Computed values

compound & space group & theory & volume [Å3/atom] \\
\hline
TaBiPbBaO$_{6}$ & Cm & SevenNet-0 (machine-learned potential) & 16.5 \\